DFT results

At the r2SCAN meta-GGA level, Ta_Ti at the (011) twin boundary in C54 TiSi2 (substituting on the most compressed Ti site, one solute atom per 1.13 nm², with a the shortest axis and c the longest) (remark: not checked against measurements) shows a segregation energy from a substitutional site in bulk TiSi2 (negative if bound) of 0.07 eV.